Computed values

gas-phase ion-pair dissociation e⁻ + ReOCl2 → ReOCl⁺ + Cl⁻ + e⁻ | ωB97M-V//ωB97X-D3(BJ) (remark: not checked against measurements) | reaction threshold energy from thermochemistry at 0 K 9.82 eV
NiAl [Pm-3m, #221], step edge parallel to [1-11] between (110) terraces, no reconstruction, monolayer-high | r2SCAN+rVV10 on rescaled PBEsol geometries (remark: not checked against measurements; not resolved from the numerical error) | step-step interaction coefficient A (energy per unit length A/w², terrace width w) 286 meV Å